First-principles data

Task: estimate the DFT (r2SCAN) result for TlAlF4 [C2/c].
Answer: hole mass (along c) 1.9 m_e, hole mass (along b) 2.8 m_e and hole mass (normal to the bc plane) 46 m_e